When tetragonal MoCrNi₂ (#123) (+2.4% equibiaxial strain in (001), other strain components zero) is calculated with DFT-PBE (remark: doubtful), the density of states within about 0.2 eV of the Fermi level is 1.265 states/eV per atom, the mean Fermi velocity is 2.829 10⁵ m/s, the energy relative to the unstrained cell is 21.65 meV/atom and the mean in-plane stress, positive in tension is 11.21 GPa.

We ran DFT (LDA) on orthorhombic CsKCl₂ (#63) and found that its calculated band gap is 4.3 eV.

When tetragonal Zr₃HfO₈ (#115) (biaxial ε∥ = +1%, (001) plane) is calculated with DFT-PBE, the mean electron mass is 0.82 m_e.

We ran DFT (LDA) on Sb2NAs (P-4m2) (on the lattice of In2NAs) and found that its density of states within about 0.2 eV of the Fermi level is 0.250 states/eV per atom and its mean Fermi velocity is 4.564 10⁵ m/s.

Measurements on unstrained PbFCl (P4/nmm) find a refractive index of 2.15 (single crystal, at 420 nm). We ran DFT (r2SCAN) on matlockite (PbFCl) (P4/nmm) (-3% biaxial strain in the (100) plane) and found that its lowest optical phonon at the zone centre (negative if imaginary) is 43.41 cm⁻¹, its mean electronic relative permittivity is 4.366 and its long-wavelength refractive index (mean over directions) is 2.090.

When tetragonal NbO₂ (#136) (fixed VO₂ cell) is calculated with DFT-PBE, the density of states within about 0.2 eV of the Fermi level is 0.496 states/eV per atom.

We ran PET-OMat-S (machine-learned potential) on hexagonal NiCuSn₂ (#187) and found that its lowest optical phonon at the zone centre (negative if imaginary) is 70.55 cm⁻¹.

In the lab, Ge (Fd-3m) shows a Poisson's ratio of 0.28, a longitudinal speed of sound of 5.41 km/s and a transverse speed of sound of 3.26 km/s. In the lab, Ge (diamond, Fd-3m) shows a Vickers hardness of 780 kgf/mm², or 7.65 GPa and a Debye temperature of 370 K. We ran DFT-PBE on hexagonal-diamond Ge (#194) (remark: doubtful) and found that its elastic constant C44 is 35.25 GPa, its Poisson's ratio (Hill average) is 0.207, its Vickers hardness (empirical estimate) is 6.644 GPa, its longitudinal speed of sound in a polycrystal is 4.857 km/s, its transverse speed of sound in a polycrystal is 2.953 km/s and its elastic Debye temperature is 337.2 K.